RhSbSe4, As substituting for Se (next to 1 Rh and 2 Sb) in a sheet, 1 in 24; r2SCAN meta-GGA (remark: doubtful); total spin magnetic moment of the cell 0.500 μ_B; maximum spin magnetic moment on a single atom 0.069 μ_B
CaLaPt4 (No. 216), Pd incorporated on the Pt sublattice, 1 in 16; r2SCAN meta-GGA; substitutional energy 0.45 eV
Ge2Sb4Se3Te5 (No. 160); rVV10; bulk modulus 36 GPa
NiAl5 (P4/mmm), (110) surface, 9.9 Å film; r2SCAN meta-GGA; density of states N(E) averaged over approximately EF ± 0.2 eV 0.388 states/eV per atom
IrRh(100) (No. 59), 12.1 Å film; DFT (PBEsol) (remark: doubtful); density of states N(E) averaged over approximately EF ± 0.2 eV 1.340 states/eV per atom
LaNiO2 (No. 123), Ba incorporated on the La sublattice, 1 in 8; optB86b-vdW+SOC; density of states N(E) averaged over approximately EF ± 0.4 eV 0.291 states/eV per atom; largest orbital moment magnitude on any atom 0.036 μ_B
HfAgCuIn(110) (No. 216), 11.5 Å film; DFT (PBEsol); electron work function 4.60 eV
ZrSnSSe3 (Pm); SevenNet-0+D3(BJ) (machine-learned potential); bulk modulus 31 GPa
MnBiSe2Br (Pnma), (001) surface, 12.7 Å film; PBEsol+DMFT (remark: not the ground state); largest local d moment surviving at long times in the paramagnet 4.840 μ_B; largest unscreened (instantaneous) d-shell local moment 4.857 μ_B
PdZn7 (No. 225), Co incorporated on the Pd sublattice, 1 in 4; DFT-LDA (remark: doubtful); density of states N(E) averaged over approximately EF ± 0.4 eV 0.259 states/eV per atom
NiSnSb (No. 166), In incorporated on the Sn sublattice, 25% In; DFT (PBEsol); density of states N(E) averaged over approximately EF ± 0.4 eV 0.476 states/eV per atom
AuCu2NiSn2 (C2/m), (100) surface, 13.0 Å film; HSE03; density of states N(E) averaged over approximately EF ± 0.2 eV 0.351 states/eV per atom
Zr5Ru(110) (No. 123), 9.2 Å film; r2SCAN+D3(BJ); theoretical energy gap 0.00 eV
Fe2Co(11-20) (No. 187), 4.9 Å film; DFT (PBEsol) (remark: doubtful); theoretical energy gap 0.00 eV
CaGe2O5 (No. 55), Au incorporated on the Ge sublattice (6-fold site), 1 in 8; DFT-LDA (remark: doubtful: it includes the strain energy of another functional's geometry); substitutional energy 6.38 eV
BaPbHgO2Br2 (No. 8), neutral O-site vacancy (4-fold site), 28-atom cell; MVS; theoretical largest spacing between adjacent energy levels near the Fermi level 2.725 eV; theoretical electronic gap between occupied and empty levels 2.725 eV
CsMgTlCl6(11-20) (No. 149), 9.9 Å film; HSE06 hybrid DFT; nearest-neighbor distance averaged over all atoms 2.560 Å; extent of the slab's atomic coordinates along the surface normal 10.01 Å; minimum distance between any two atoms 2.284 Å
LaCu2Zn2 (I4/mmm), neutral Zn vacancy, 25-atom cell; r2SCAN meta-GGA; average outward displacement of the defect's nearest neighbors -0.052 Å; maximum displacement of a host atom from its unrelaxed position 0.271 Å
Mg3BN3 (No. 194), Pd incorporated on the B sublattice, 1 in 8; PBEsol+SOC; total spin magnetic moment of the cell 1 μ_B; maximum spin magnetic moment on a single atom 0.432 μ_B; largest orbital moment magnitude on any atom 0.042 μ_B
MgMnF4 (C2/c), (110) surface, 9.2 Å film; r2SCAN meta-GGA; maximum spin magnetic moment on a single atom 4.448 μ_B
Hf4Ta2Al3C3 (No. 15), neutral Hf-site vacancy (site 1 of 2), 24-atom cell; r2SCAN meta-GGA; average outward displacement of the defect's nearest neighbors 0.061 Å; maximum displacement of a host atom from its unrelaxed position 0.605 Å
TaWS2Se2 (No. 156), Mo incorporated on the W sublattice, 1 in 4; rev-vdW-DF2; density of states N(E) averaged over approximately EF ± 0.4 eV 0.373 states/eV per atom
Ta3Nb4Fe (No. 123), neutral Fe-site vacancy, 32-atom cell, from the pure elements; r2SCAN meta-GGA; formation energy E_f 1.98 eV
CsAuZnTe2 (C2/m), Ga substituting for Zn, 1 in 6; r2SCAN meta-GGA; substitutional energy 0.99 eV